We ran rev-vdW-DF2 on r2SCAN+rVV10 geometries on one hydrogen atom on suspended monolayer 1H-WS2 with a single top-side sulfur vacancy (where it lands from below) and found that its magnetic moment from the integrated net spin density is 1 μ_B.
We ran PBEsol on amorphous Mo65C35 (melt-quenched) (remark: some light atoms bonded to each other; a learned potential made the glass) and found that its mass-to-volume ratio m/V is 9.07 g cm⁻³.